DFT results

Formula, Space group, Functional, Result, experimental value
Gd₃CuO₆, P1̄, r2SCAN+U, crystallographic density Dx 7.84 g/cm3; ΔE vs. competing phases 27 meV per atom, -
Lu₂WO₆, P2/c, r2SCAN, crystallographic density Dx 9.75 g/cm3; ΔE vs. competing phases -48 meV per atom; atomization energy per atom 7.02 eV/atom, -
NdNiSi₃, Cmmm, r2SCAN, crystallographic density Dx 5.56 g/cm3; ΔE vs. competing phases 7 meV per atom; DOS at the Fermi level 0.24 per eV per atom, -
half-Heusler lithium zinc arsenide, -, r2SCAN+rVV10, crystallographic density Dx 4.81 g/cm3; ΔE vs. competing phases -122 meV per atom; atomization energy per atom 2.73 eV/atom, density = 4.58 g/cm³ (zincblende)
ε-Fe2N-type divanadium carbide, -, r2SCAN, crystallographic density Dx 5.84 g/cm3; ΔE vs. competing phases 14 meV per atom; atomization energy per atom 6.21 eV/atom; DOS at the Fermi level 0.43 per eV per atom, "V2C (hexagonal close-packed, P63/mmc): density = 5.665 g/cm³"
La5Zn2O2, Ima2, r2SCAN+rVV10, crystallographic density Dx 6.09 g/cm3; ΔE vs. competing phases 74 meV per atom; atomization energy per atom 4.82 eV/atom; DOS at the Fermi level 0.54 per eV per atom, -
D019 Mg₃Sn, -, r2SCAN, crystallographic density Dx 3.59 g/cm3; ΔE vs. competing phases 83 meV per atom; atomization energy per atom 2.21 eV/atom; DOS at the Fermi level 0.45 per eV per atom, -
CaZrGe2O7, C2, r2SCAN, crystallographic density Dx 4.37 g/cm3; ΔE vs. competing phases 5 meV per atom; atomization energy per atom 5.90 eV/atom, -
Mg₂Cd₂Te₃Se, C2, r2SCAN+rVV10, crystallographic density Dx 4.75 g/cm3; ΔE vs. competing phases 42 meV per atom; atomization energy per atom 2.91 eV/atom, -
SiAs₄Se₈, C222, r2SCAN+rVV10, crystallographic density Dx 2.75 g/cm3; ΔE vs. competing phases 118 meV per atom; atomization energy per atom 3.08 eV/atom, -
CuZn₂AlTe₄, I4̄2m, r2SCAN, crystallographic density Dx 5.43 g/cm3; ΔE vs. competing phases 0 meV per atom; atomization energy per atom 2.94 eV/atom, -
Er₂Cu₂In, P4/mbm, r2SCAN, crystallographic density Dx 9.44 g/cm3; ΔE vs. competing phases -38 meV per atom; DOS at the Fermi level 0.76 per eV per atom, -
orthorhombic germanium monosulfide, -, r2SCAN+D4, crystallographic density Dx 4.09 g/cm3; ΔE vs. competing phases 16 meV per atom, "density = 4.24 g/cm³ (orthorhombic, single crystal, calculated from X-ray cell)"
MgGe2O5, Cmcm, r2SCAN, crystallographic density Dx 4.90 g/cm3; ΔE vs. competing phases 91 meV per atom; atomization energy per atom 5.02 eV/atom, -
Sc3Sb2S, P-3m1, r2SCAN, crystallographic density Dx 5.01 g/cm3; ΔE vs. competing phases 63 meV per atom; atomization energy per atom 4.75 eV/atom; DOS at the Fermi level 0.32 per eV per atom, -
InAlS₃, P6₁, r2SCAN+rVV10, crystallographic density Dx 3.41 g/cm3; ΔE vs. competing phases 4 meV per atom; atomization energy per atom 4.13 eV/atom, -
Pd7Te, Fm-3m, r2SCAN+rVV10, crystallographic density Dx 11.69 g/cm3; ΔE vs. competing phases 38 meV per atom; atomization energy per atom 4.31 eV/atom; DOS at the Fermi level 1.26 per eV per atom, -
Ti₂NbHg, P4/mmm, r2SCAN, crystallographic density Dx 8.93 g/cm3; ΔE vs. competing phases 13 meV per atom; atomization energy per atom 4.16 eV/atom; DOS at the Fermi level 1.05 per eV per atom, -
SrBiFeTiO₆, R3, r2SCAN+U, crystallographic density Dx 6.65 g/cm3; ΔE vs. competing phases 21 meV per atom, -
ytterbium(II) bromide (YbBr₂), Pnnm, r2SCAN, crystallographic density Dx 5.62 g/cm3; ΔE vs. competing phases 16 meV per atom; atomization energy per atom 3.74 eV/atom, -
Sc₆SbSe₅, C2/m, PBEsol, crystallographic density Dx 5.33 g/cm3; ΔE vs. competing phases 40 meV per atom; DOS at the Fermi level 0.54 per eV per atom, -
copper diselenide (CuSe₂), Pa3̄, r2SCAN, crystallographic density Dx 6.38 g/cm3; ΔE vs. competing phases 9 meV per atom; atomization energy per atom 3.11 eV/atom; DOS at the Fermi level 0.57 per eV per atom, -
NdMoO₄Br, P1̄, HSE06, crystallographic density Dx 4.75 g/cm3; ΔE vs. competing phases -17 meV per atom, -
KCu₃Te₃, P2₁/m, HSE06, crystallographic density Dx 5.05 g/cm3; ΔE vs. competing phases 45 meV per atom, -
Cu₂SnTeS₂, Cmc2₁, r2SCAN+rVV10, crystallographic density Dx 5.45 g/cm3; ΔE vs. competing phases 54 meV per atom; atomization energy per atom 3.70 eV/atom, -
LaIr₂Al₂, P4/nmm, r2SCAN, crystallographic density Dx 10.15 g/cm3; ΔE vs. competing phases -18 meV per atom; atomization energy per atom 6.04 eV/atom; DOS at the Fermi level 0.41 per eV per atom, -
LuVO3, Pnma, r2SCAN, crystallographic density Dx 8.36 g/cm3; ΔE vs. competing phases -13 meV per atom; atomization energy per atom 6.77 eV/atom, -
Ag₅Au₃, Cmmm, r2SCAN, crystallographic density Dx 13.51 g/cm3; ΔE vs. competing phases 3 meV per atom; atomization energy per atom 3.14 eV/atom; DOS at the Fermi level 0.24 per eV per atom, -
LaYTe3, Cmcm, r2SCAN+rVV10, crystallographic density Dx 6.03 g/cm3; ΔE vs. competing phases 5 meV per atom; atomization energy per atom 5.00 eV/atom, -
AgZnGaTe₃, Cm, r2SCAN+rVV10, crystallographic density Dx 5.87 g/cm3; ΔE vs. competing phases 17 meV per atom; atomization energy per atom 2.93 eV/atom, -
Nd₂BiSb, R3̄m, r2SCAN+rVV10, crystallographic density Dx 7.75 g/cm3; ΔE vs. competing phases 0 meV per atom; DOS at the Fermi level 0.12 per eV per atom, -
Cu2VO5, Pnnm, r2SCAN+U, crystallographic density Dx 4.08 g/cm3, -